HISS run on interstitial H near the interface of HfO2 on Ga-terminated GaAs(001), 2.5 Å into the GaAs from interface 2, the lower cation-terminated (001) face of GaAs against HfO2, bonded to 1 As at charge +1, bonded to 1 Ga at charge -1 (remark: one site in one model; a metastable level in HSE06; the same calculation in HSE06 missed its lab check) finished: (+1/0) charge transition level above the VBM of GaAs = 1.33 eV